Computed values

At the DFT (r2SCAN) level, CaVZnF6 (space group P312) (under biaxial strain of +3.6% in the (0001) plane, other dimensions fixed) shows a largest atomic spin magnetic moment of 2.459 μ_B, a strain-induced change in total energy of 20.23 meV/atom and a half-trace of the in-plane stress tensor (compression negative) of 6.338 GPa.
According to vdW-DF-C09, Hf2ZrTiSe8 (space group C2/m) (remark: doubtful: the gap is so narrow that the bands may be crossed or inverted) has a theoretical Eg^dir of 0.106 eV.
At the HISS level, Cd3MgS4 (space group Amm2) shows a theoretical Eg^dir of 3.026 eV.
According to OFR2, BaSr2MgO (space group P4/mmm) has an average volume per atom of 31 Å3/atom.